Calculated properties

When an ordered monolayer of the phosphonic acid C7H9O3P (R-PO(OH)2 → RPO3H* + ½ H2, R = benzyl) on uncoated TiN(100) substrate (3.2 molecules per nm², 2 per cell) is calculated with r2SCAN+rVV10 on rev-vdW-DF2 geometries (remark: not checked against measurements), the reaction energy per molecule (from the uncoated surface and the gas, negative if favourable) is -3.71 eV and the work function of the uncoated surface is 2.79 eV.
When the reactant complex of the gas-phase ligand exchange CuI + SiCl4 → CuCl + SiCl3I (singlet) is calculated with ωB97X-D3(BJ), the Si-I distance (bond that the reaction forms) is 4.93 Å and the Si-I Mayer bond order (bond that the reaction forms) is 0.00.
When antipolar orthorhombic (Pbca) ZrO2 with Se on 1.56% of the anion sites (stress-free, Zr32O63Se cell) is calculated with r2SCAN+rVV10, the volume per cation site is 34.06 Å³.
When anatase TiO$_{2}$ co-doped with 1 B and 1 Ta on Ti sites per 16 formula units (lowest arrangement found, stress-free, space group P1) is calculated with r2SCAN+rVV10 (remark: not checked against measurements), the mean bond length of Ti is 1.943 Å, the shortest bond of Ti is 1.799 Å, the effective coordination number of Ti is 5.9, the largest displacement of Ti from its ideal site is 0.16 Å, the mean bond length of Ta is 1.956 Å and the shortest bond of Ta is 1.858 Å.